Ga1 Mn1 Pd2 in P4/mmm / PBEsol / lattice constant a 3.962 Å / lattice constant c 3.616 Å
PtNi3 in Cmmm, Al substituting for Pt, 1 in 8 / r2SCAN / lattice constant a 5.122 Å / lattice constant b 10.26 Å / lattice constant c 3.592 Å / mean distance from the doped site to its 12 nearest neighbours 2.545 Å / change in volume per atom -0.710 %
Ge1 Mo1 Pt2 Si2 in Pmc21 / r2SCAN / lattice constant a 3.514 Å / lattice constant b 9.313 Å / lattice constant c 5.554 Å / density 11.24 g/cm³ / mean distance to the nearest neighbour 2.441 Å / shortest distance between two atoms 2.373 Å
C5 Hf1 Nb2 Si2 in Cm / PBEsol / lattice constant a 5.663 Å / lattice constant b 3.270 Å / lattice constant c 13.99 Å
As1 Sb3 Zr5 in P63/mcm, substitutional Pb impurity at the Sb site (PbSb), 1 in every 12 substituted / r2SCAN / lattice constant a 8.643 Å / lattice constant c 5.947 Å / mean distance from the doped site to its 13 nearest neighbours 3.240 Å / change in volume per atom 0.297 %
Hf1 S2 Se2 Ta1 in P3m1, substitutional P impurity at the S site (PS) (next to 3 Hf), 1 in every 8 substituted / r2SCAN+D3(BJ) / lattice constant a 3.551 Å / lattice constant c 12.02 Å / mean distance from the doped site to its 3 nearest neighbours 2.514 Å / change in volume per atom -1.253 %
CsRbMgSn in Amm2, Sb substituting for Sn (site 1 of 2), 1 in 8 / r2SCAN / lattice constant a 6.691 Å / lattice constant b 11.82 Å / lattice constant c 9.225 Å / mean distance from the doped site to its 2 nearest neighbours 2.800 Å / change in volume per atom -0.589 %
Pt1 Rh8, (110) thin film, ~11 Å thick ({100} of the parent cubic lattice) / PBEsol / lattice constant a 3.794 Å / lattice constant b 11.39 Å / mean distance to the nearest neighbour 2.632 Å / height between the outermost atoms 9.362 Å
Cu1 In2 Li1 Se4 in I-42m, substitutional Ge impurity at the In site (GeIn), 1 in every 8 substituted / r2SCAN / lattice constant a 5.878 Å / lattice constant c 11.66 Å / mean distance from the doped site to its 4 nearest neighbours 2.547 Å / change in volume per atom -0.436 %
Na1 P2 S6 Sc1 in Fdd2, substitutional Ge impurity at the P site (GeP), doped with 25% germanium / r2SCAN / lattice constant a 8.212 Å / lattice constant b 11.37 Å / lattice constant c 21.99 Å / mean distance from the doped site to its 4 nearest neighbours 2.247 Å / change in volume per atom 1.086 %
Bi2 O1 S2 in Cmc21, substitutional Sn impurity at the Bi site (SnBi) (3-fold site), 1 in every 12 substituted / r2SCAN / lattice constant a 3.913 Å / lattice constant b 15.33 Å / lattice constant c 7.576 Å / mean distance from the doped site to its nearest neighbour 2.083 Å / change in volume per atom 0.008 %
Ca1 Cu2 Zr1 in P4/mmm, substitutional Sc impurity at the Zr site (ScZr), 1 in every 8 substituted / r2SCAN / lattice constant a 3.375 Å / lattice constant c 6.880 Å / mean distance from the doped site to its 8 nearest neighbours 2.770 Å / change in volume per atom -0.105 %